Calculated properties

C interstitial at the asymmetric Σ23 (5 -14 3)/(-5 -13 6) grain boundary in bcc Mo (40.5° misorientation), number 17 of 82 candidate sites, most stable first, ranked by a machine-learned force field, solute areal density 0.66 nm⁻² by RPBE (remark: not checked against measurements) → segregation energy from its most stable site in bulk Mo (negative if bound) -1.32 eV